formula  symmetry  case  theory  result
Ag3Ir  Pm-3m  -  LAK  mean atomic volume 17.9 Å³/atom
ordered Hf0.25Zr0.5Ti0.25Si  Pm  sodium on the zirconium site (site 1 of 2), 1 in 8  r²SCAN  energy of substitution 3.35 eV